a-InGaZnO4, In atom (bonded to 6 O; 2.85 Å from the defect) at interstitial H (charge +1; as a hydroxyl; nearest metals In at 2.6 Å, In at 2.6 Å, In at 2.8 Å, Ga at 3.3 Å and In at 3.3 Å); LAK on r²SCAN geometries (remark: such values missed their lab check, which had only other elements; a learned potential made the glass); quadrupole coupling C_Q of ¹¹⁵In 218 MHz